Computed values

Ag1 Al2 In1 O4 (P-6m2) was studied in N12, where its formation energy equals -2.04 eV per atom. Within RPA@r²SCAN, F6 Ge1 Rh1 (R-3) is found to have a formation energy of -2.01 eV per atom. Within r²SCAN, S4 Sn3 Zn1 (R-3m) is found to have a formation energy of -0.43 eV per atom. Co5 Fe2 Mn1 Pt2 (P4mm) was studied in r²SCAN+rVV10 (remark: doubtful: it includes the strain energy of another functional's geometry), where its formation energy equals -0.15 eV per atom. Within r²SCAN, Ca2 Ge1 Te4 (P2$_1$/m) is found to have a formation energy of -0.99 eV per atom. Within optB88-vdW, Ga3 Se4 (R-3m) (remark: doubtful: it includes the strain energy of another functional's geometry) is found to have a formation energy of -0.46 eV per atom. Within r²SCAN, Ge1 Nb2 Se2 (R-3m) (remark: doubtful: it includes the strain energy of another functional's geometry) is found to have a formation energy of -0.62 eV per atom. Within optPBE-vdW, Ca2 Co2 Cu1 O5 (Amm2) (remark: doubtful: it includes the strain energy of another functional's geometry) is found to have a formation energy of -1.79 eV per atom. Within r²SCAN, Fe1 Ga2 (P4/mmm) (remark: not the ground state; doubtful) is found to have a formation energy of -0.03 eV per atom. Within rMS-RPBEl, MoNi4 (I4/m) is found to have a formation energy of -0.06 eV per atom. Mo1 Se10 Ta4 (R3m) was studied in r²SCAN+rVV10, where its formation energy equals -0.89 eV per atom. In6 N1 P2 Ti6 (C2/m) was studied in r²SCAN, where its formation energy equals -0.72 eV per atom. Ge1 Pt1 Si1 Ti1 (P4mm) was studied in DFT-LDA, where its formation energy equals -0.52 eV per atom. Within GGA-PBEsol, Pb2SnHgTe4 (P2/m) is found to have a formation energy of -0.25 eV per atom. Within RPA@r²SCAN, Pb1 Sr1 Te2 (P4/mmm) (remark: doubtful: it includes the strain energy of another functional's geometry) is found to have a formation energy of -1.23 eV per atom. Within N12, Ag1 Zn1 Zr1 (P-62m) is found to have a formation energy of -0.07 eV per atom.